## BaCuTeF (P4/nmm), holes
HSE06+SOC results
Seebeck coefficient at 900 K and a carrier concentration of 1e+18 cm⁻³: 614 μV K⁻¹
Seebeck coefficient at 900 K and a carrier concentration of 1e+19 cm⁻³: 416 μV K⁻¹
Seebeck coefficient at 900 K and a carrier concentration of 1e+20 cm⁻³: 225 μV K⁻¹
Seebeck coefficient at 900 K and a carrier concentration of 1e+21 cm⁻³: 94 μV K⁻¹

## Ba3Sr3As4P2 (P-62m, hexagonal), holes
r2SCAN+SOC results
remark: The undoped crystal's own electrons and holes change the coefficient by 10 μV/K or more up to 10¹⁸ per cm³ at 600 K and up to 10¹⁹ at 900 K, and the second set's often at heavier doping and lower temperature too. Those values, of which some even have their sign reversed, hang on the gap, and on giving electrons and holes the same relaxation time. r2SCAN usually makes a gap too narrow. HSE06 gives these bands a gap of 0.87 eV
Seebeck coefficient at 900 K and a carrier concentration of 1e+18 cm⁻³: -223 μV K⁻¹
Seebeck coefficient at 900 K and a carrier concentration of 1e+19 cm⁻³: 201 μV K⁻¹
Seebeck coefficient at 900 K and a carrier concentration of 1e+20 cm⁻³: 262 μV K⁻¹
Seebeck coefficient at 900 K and a carrier concentration of 1e+21 cm⁻³: 108 μV K⁻¹